Simulation summary

Cs2PuBr5Cl in Cm | TM (remark: doubtful: it includes the strain energy of another functional's geometry) | E_mix (ref. Cs2PuCl6 and Cs2PuBr6, both P-3m1): 1.245 meV atom⁻¹
Ga7P3As2Sb2 in R3m | PBEsol | lowest zone-centre optic mode frequency (negative when imaginary): 31.71 cm-1
SrAgSn in P6_3/mmc, in the BaAgSn lattice | PBEsol | theoretical band gap: 0.0 eV
At2Cl in C2, on the lattice of At2Br | r2SCAN+D3(BJ) | theoretical min. direct gap: 0.856 eV